## NbMo₂ReS₈ (niobium molybdenum rhenium sulfide) [Pmm2, No. 25]
r2SCAN meta-GGA results
electronic DOS in a window of about ±0.4 eV centered on the Fermi energy: 0.359 states/eV per atom

## Ba₃IrO₆ (barium iridium oxide) [C2/m, No. 12], (010) facet, 6.0 Å thick
HSE06 hybrid DFT results
remark: not the ground state
largest single-site spin moment (m_max): 1.309 Bohr magnetons

## AgZn2BO4 [I-42m], (100) surface, 7.1 Å film
HSE03 results
electron affinity: 5.35 eV

## ordered Sc₀.₄In₀.₄Al₀.₂N [R3̄m, No. 166], neutral scandium vacancy (V_Sc), 40-atom simulation cell
GGA-PBEsol results
calculated maximum gap around the Fermi energy: 1.532 eV
calculated energy separation between the highest filled and lowest empty states: 0.000 eV

## ordered Hf₀.₁₂₅Ti₁.₈₇₅ZnN [P3m1, No. 156]
OFR2 results
electronic DOS in a window of about ±0.4 eV centered on the Fermi energy: 0.517 states/eV per atom

## Lu3AlO6 [R-3], neutral Al vacancy (site 2 of 2), 40-atom cell, from the pure elements
HSE06 hybrid DFT results
remark: doubtful: it includes the strain energy of another functional's geometry
formation energy: 14.74 eV

## TaWMo₂N₄ (tantalum tungsten molybdenum nitride) [C2, No. 5], neutral molybdenum vacancy (V_Mo) (site 1 of 2), 24-atom simulation cell
SOGGA results
electronic DOS in a window of about ±0.4 eV centered on the Fermi energy: 0.347 states/eV per atom

## ordered Ba₀.₅Ca₀.₅ZnSn [Imm2, No. 44]
PET-OMat-S (machine-learned potential) results
ω_max(Γ) of the simulation cell: 193.1 cm-1

## SrIn₂SnO₆ (strontium indium tin oxide) [R3, No. 146], neutral indium vacancy (V_In) (site 2 of 2), 40-atom simulation cell
r2SCAN meta-GGA results
average outward breathing displacement of the defect's nearest neighbours: 0.100 Å
displacement d_max of the most displaced host atom: 0.409 Å

## Ir-Pt compound Ir₂Pt [P3̄m1, No. 164]
HSE06 hybrid DFT results
calculated bandgap: 0.00 eV

## TaMoS₃Se [Cm, No. 8]
HSE06+D3(BJ) results
remark: doubtful: it includes the strain energy of another functional's geometry
ΔHf: -1.06 eV atom⁻¹

## Ti-Ta-Nb compound TiTa₂Nb₂ [C2/m, No. 12], (100) facet, 6.7 Å thick
DFT-LDA results
vacuum work function: 3.66 eV

## (112̄0) ordered Mg₀.₅Hg₀.₅S surface [R3̄m, No. 166], 3.9 Å thick
PET-OMat-S+D3(BJ) (machine-learned potential) results
surface energy γ: 0.33 J/m^2

## Ba-Pd-Sn compound BaPdSn₃ [I4mm, No. 107], (100) facet, 9.8 Å thick
HSE06 hybrid DFT results
remark: doubtful
electronic DOS in a window of about ±0.2 eV centered on the Fermi energy: 0.344 states/eV per atom

## RbInAs (rubidium indium arsenide) [C2/m, No. 12], silicon on the indium site (Si_In), site fraction 1/12
r²SCAN+SOC results
remark: doubtful: it includes the strain energy of another functional's geometry
substitution energy E_sub: 1.44 eV

## Sc₄SnC₂Se [P6̄m2, No. 187], neutral scandium vacancy (V_Sc) (site 2 of 2), 32-atom supercell, referenced to the pure elements
GGA-PBEsol results
formation energy: 5.75 eV